H_fcc/Ru(0001) at θ_H = 1, C atom (in CHF; bonded to H and F, and to 2 Ru of the surface) of reacted CF (turned into CHF (with H from the slab, on Ru)), coverage = 0.99/nm2 / PBEsol ΔSCF on r2SCAN+rVV10 geometries (remark: not checked against measurements; other products may be lower) / C 1s chemical shift from carbon bonded to 4 H in the free CH₄ molecule, vacuum-referenced by adding the adsorbate-free surface's work function: -0.88 eV